First-principles data

BEEF-vdW predicts that a neutral Se-site vacancy (VSe) in Zn2Pd8Se (P4/mmm) (44-site supercell, all Δμ = 0 relative to the elemental phases) (remark: doubtful: it includes the strain energy of another functional's geometry) has a defect formation enthalpy ΔH_f of 1.58 eV.
PBEsol+DMFT predicts that the Sn2Ti6O (111) surface (Fm-3m) (thickness t = 4.8 Å) has a largest local d moment surviving at long times in the paramagnet of 0.351 μ_B, a max. instantaneous d moment of 1.691 μ_B and a m*/m_band of 1.356.
SevenNet-l3i5 (machine-learned potential) gives the (010) surface of BaPtAuBiSb (P21/m) (9.6 Å film) a surface energy per unit area of 0.36 J/m^2.
PET-OMat-S (machine-learned potential) gives CuAuSrGe2 (I-4m2) (remark: without LO-TO splitting) a maximum zone-center phonon frequency (no LO-TO splitting) of 199 cm-1.